Simulation summary

Task: estimate the r²SCAN+rVV10 result for tetragonal HfZr (space group P4/mmm, #123).
Answer: density 9.90 g cm⁻³, E_hull (compound itself excluded from the hull) 106 meV per atom, E_coh 6.25 eV per atom and density of states at the Fermi level 1.39 per eV per atom

Task: estimate the r2SCAN result for hexagonal InMg5Na2Sn2 (space group P6_3/mmc, #194).
Answer: density 3.16 g cm⁻³, E_hull (compound itself excluded from the hull) 104 meV per atom, E_coh 2.09 eV per atom and density of states at the Fermi level 0.30 per eV per atom

Task: estimate the the study of a molecule's splitting in DFT (r²SCAN, on a path from the gas that only a learned potential relaxed) result for the (011) face of orthorhombic In4La3Pt4 (space group Immm, #71) (remark: on (011)).
Answer: r2SCAN activation energy for H2S dissociation from the gas phase 0.00 eV

Task: estimate the r2SCAN result for cubic Al7Ni16Zr6 (space group Fm-3m, #225).
Answer: heat of formation -0.62 eV per atom